Q: What does r2SCAN on HSE06 geometries give for a Lu dopant on a Hf site adjacent to a S dopant on an O site (Lu<sub>Hf</sub>–S<sub>O</sub>) in monoclinic hafnium dioxide (#14) (charge 0, spin 1/2, on the O site with 3 Hf at a mean 2.08 Å, about C1 symmetry, nucleus: O with 3 Hf at 2.06 to 2.23 Å and 1 S at 2.35 Å, 2.35 Å from the atom with the most spin) (remark: this charge is never the stable one)?
A: The C<sub>Q</sub>(¹⁷O) is -3.02 MHz and the spin density integrated over the atom's Voronoi cell is 0.269 electrons.

Q: What does HSE06 give for an Al dopant on a Si site adjacent to a F dopant on an O site (Al<sub>Si</sub>–F<sub>O</sub>) in zircon-type hafnium orthosilicate (charge -1, spin 1/2, about Cs symmetry, nucleus: O with 1 Si at 1.60 Å and 2 Hf at 2.18 to 2.19 Å, 2.18 Å from the atom with the most spin, mean of 2 alike) (remark: this charge is never the stable one; the sign means little, as η is near 1)?
A: The C<sub>Q</sub>(¹⁷O) is 2.74 MHz and the nuclear quadrupole coupling asymmetry η is 0.99.

Q: What does r2SCAN on HSE06 geometries give for a S dopant on an O site (S<sub>O</sub>) in ordered Hf<sub>0.5</sub>Zr<sub>0.5</sub>O<sub>2</sub> (#7) (polar orthorhombic phase, Hf and Zr in alternate (001) planes, charge +1, spin 1/2, on the O site with 2 Hf and 1 Zr at a mean 2.11 Å, about C1 symmetry, nucleus: O with 2 Hf at 2.07 to 2.20 Å and 1 Zr at 2.17 Å, 2.6 Å from the atom with the most spin) (remark: this charge is never the stable one; the sign means little, as η is near 1)?
A: The C<sub>Q</sub>(¹⁷O) is -1.02 MHz.

Task: estimate the r2SCAN on HSE06 geometries result for a Si dopant on an Al site adjacent to a Si dopant on an Al site (Si<sub>Al</sub>–Si<sub>Al</sub>) in θ-aluminium oxide (#12) (charge +1, spin 1/2, on the Al site with 4 O at a mean 1.77 Å and the Al site with 4 O at a mean 1.77 Å, about Cs symmetry, nucleus: O with 3 Al at 1.75 to 1.86 Å, 3.1 Å from the atom with the most spin) (remark: this charge is never the stable one).
Answer: C<sub>Q</sub>(¹⁷O) 3.19 MHz and spin density integrated over the atom's Voronoi cell 0.039 electrons

Task: estimate the r2SCAN on HSE06 geometries result for a Mn dopant on a Ti site (Mn<sub>Ti</sub>) in tetragonal strontium titanium oxide (#140) (charge 0, spin 3/2, about C1 symmetry, nucleus: O with 1 Mn at 1.88 Å, 1 Ti at 2.04 Å and 3 Sr at 2.65 to 2.78 Å, 1.88 Å from the atom with the most spin) (remark: some of the distortion may be the host's own; its structure isn't quite that of the measured centre).
Answer: C<sub>Q</sub>(¹⁷O) -4.65 MHz and spin density integrated over the atom's Voronoi cell 0.042 electrons

Task: estimate the r2SCAN on HSE06 geometries result for a Mg dopant on a Ga site adjacent to a S dopant on an O site (Mg<sub>Ga</sub>–S<sub>O</sub>) in monoclinic gallia (charge 0, spin 1/2, on the O site with 3 Ga at a mean 1.91 Å and the Ga site with 6 O at a mean 2.00 Å, about C1 symmetry, nucleus: O with 3 Ga at 1.88 to 2.04 Å, 2.49 Å from the atom with the most spin) (remark: this charge is never the stable one).
Answer: C<sub>Q</sub>(¹⁷O) 3.55 MHz and spin density integrated over the atom's Voronoi cell 0.267 electrons

Q: What does r2SCAN on HSE06 geometries give for a P dopant on a Si site adjacent to H in an interstitial position (P<sub>Si</sub>–H<sub>i</sub>) in zircon-type ZrSiO<sub>4</sub> (charge -1, spin 1/2, about C1 symmetry, nucleus: O with 1 Si at 1.61 Å and 2 Zr at 2.20 to 2.22 Å, 2.22 Å from the atom with the most spin) (remark: this charge is never the stable one; the sign means little, as η is near 1)?
A: The C<sub>Q</sub>(¹⁷O) is 2.42 MHz.

Task: estimate the PBEsol on HSE06 geometries result for Ca on Y's site next to Si on Y's site in cubic Y2O3 (Ia-3) (charge -1, spin 1/2, on the Y site with 6 O at a mean 2.28 Å and the Y site with 6 O at a mean 2.28 Å, about C1 symmetry, nucleus: O with 4 Y at 2.21 to 2.30 Å, 4.18 Å from the atom with the most spin) (remark: this charge is never the stable one; the sign means little, as η is near 1).
Answer: C<sub>Q</sub>(¹⁷O) 0.85 MHz

Task: estimate the PBEsol on HSE06 geometries result for a N dopant on an O site adjacent to a Si dopant on a Zr site (N<sub>O</sub>–Si<sub>Zr</sub>) in monoclinic zirconium oxide (charge +2, spin 1/2, on the O site with 3 Zr at a mean 2.09 Å, about C1 symmetry, nucleus: O with 3 Zr at 2.05 to 2.15 Å, 2.69 Å from the atom with the most spin) (remark: the sign means little, as η is near 1).
Answer: C<sub>Q</sub>(¹⁷O) 0.70 MHz

Q: What does r2SCAN on HSE06 geometries give for Cr on La's site in hexagonal La2O3 (P-3m1) (charge -1, spin 2, about C1 symmetry, nucleus: O with 1 Cr at 2.11 Å and 5 La at 2.67 to 2.97 Å, 2.11 Å from the atom with the most spin)?
A: The C<sub>Q</sub>(¹⁷O) is -2.12 MHz and the spin density integrated over the atom's Voronoi cell is 0.033 electrons.

Q: What does r2SCAN on HSE06 geometries give for Mg on Zn's site next to Sn on Zn's site in wurtzite ZnO (P63mc) (charge +1, spin 1/2, about Cs symmetry, nucleus: O with 1 Mg at 2.02 Å, 1 Sn at 2.02 Å and 2 Zn at 2.05 Å, 2.02 Å from the atom with the most spin) (remark: probably depends on the cell's size)?
A: The C<sub>Q</sub>(¹⁷O) is -3.35 MHz and the spin density integrated over the atom's Voronoi cell is 0.065 electrons.

Task: estimate the r2SCAN on HSE06 geometries result for a Zr dopant on a Si site adjacent to Cu in an interstitial position (Zr<sub>Si</sub>–Cu<sub>i</sub>) in alpha-quartz silicon dioxide (#154) (charge 0, spin 1/2, about C1 symmetry, nucleus: O with 2 Si at 1.63 to 1.64 Å and 1 Cu at 2.19 Å, 2.19 Å from the atom with the most spin) (remark: this charge is never the stable one).
Answer: C<sub>Q</sub>(¹⁷O) -4.88 MHz and spin density integrated over the atom's Voronoi cell 0.021 electrons

Task: estimate the r2SCAN on HSE06 geometries result for a N dopant on an O site adjacent to a Sb dopant on a Sn site (N<sub>O</sub>–Sb<sub>Sn</sub>) in rutile stannic oxide (charge +1, spin 1/2, about Cs symmetry, nucleus: O with 3 Sn at 2.06 to 2.08 Å, 2.94 Å from the atom with the most spin, mean of 2 alike).
Answer: C<sub>Q</sub>(¹⁷O) 6.28 MHz and spin density integrated over the atom's Voronoi cell 0.014 electrons